Computed values

Ca3Sn2PbTe6 (space group C2/m), -0.5% biaxial strain in the (001) plane by DD-r2SCANH+SOC → computed Eg (direct) 0.173 eV
Ge3SiO8 (space group Cmmm) by SCAN → computed Eg (direct) 3.046 eV
NbAlBa2O6 (space group Fm-3m, cubic), uniaxially strained by +2% along [111] by HSE06 → computed Eg (direct) 4.375 eV
LiK2Sb (space group R3m, rhombohedral) by WC → computed Eg (direct) 0.604 eV
NbTaGa2Ba2O10 (space group P-1, triclinic), biaxially strained by +1.2% in the (001) plane by DD-r2SCANH+SOC → computed Eg (direct) 5.742 eV
Cd2Ge2AsP3 (space group C2, monoclinic), uniaxially strained by +1% along [100] by DD-r2SCANH → computed Eg (direct) 1.325 eV
wurtsalt ZnZrN2 (space group P3m1), at 10 GPa by CAM-B3LYP → computed Eg (direct) 6.997 eV
Ba3SnO4 (space group I4/mmm) by HISS (remark: doubtful) → computed Eg (direct) 0.643 eV
AgHfNbO5 (space group C2/c), on the lattice of AgHfVO5 by GGA-PBEsol → computed Eg (direct) 2.099 eV
Mg2STe (space group R3m, rhombohedral) by GGA-PBEsol → computed Eg (direct) 1.377 eV
AlSrNaH6 (space group F-43m, cubic), +4.5% shear, axes [001] and [110] by r²SCAN → computed Eg (direct) 3.177 eV
ZnMg2O3 (space group Immm, orthorhombic), +3.6% shear, axes [010] and [100] by DD-RSH-CAM → computed Eg (direct) 6.722 eV
PbSWO6 (space group P3, trigonal), keeping the BaSWO6 lattice by HSE06 → computed Eg (direct) 4.252 eV
Al4PAs3 (space group Pmm2, orthorhombic), -4.5% strain along [001], no Poisson relaxation by evGW@r2SCAN → computed Eg (direct) 1.925 eV
SrB2Se4 (space group Cccm, orthorhombic), keeping the SrB2S4 lattice by revPBE0 → computed Eg (direct) 3.095 eV
Ge3Se4O2 (space group P1, triclinic), biaxially strained by -1.2% in the (010) plane by evGW0@PBEsol → computed Eg (direct) 2.738 eV